{"compound": "PdPtCd₄MgZn", "space_group": "Fmm2, No. 42", "method": "DFT (r2SCAN)", "remark": "doubtful: it includes the strain energy of another functional's geometry", "ΔH_mix relative to PdPtCd₄Zn₂ (Pmm2) and PdPtCd₄Mg₂ (Pmm2) [meV per atom]": -2.218}